Simulation summary

- ordered ScIn₀.₅Ga₀.₅O₃ (R3): DFT-PBEsol electron effective mass 0.39 m_e
- AlPb₂BiO₆ (Fm-3m): LAK (remark: doubtful: the gap is so narrow that the bands may be inverted) electron effective mass 0.21 m_e
- Tl₂CdSnTe₄ (I-42m), +1.5% uniaxial strain along [110], other dimensions held: DFT-PBE (remark: doubtful) electron effective mass 0.19 m_e
- LiCuS (P63/mmc), +3% biaxial strain in the (0001) plane: LDA (VWN) electron effective mass 0.12 m_e